Simulation summary

Within r2SCAN, Rb$_{3}$Be$_{2}$PaO$_{6}$ [#164] is found to have an energy separation ΔE to the next valence band of 0.36 eV.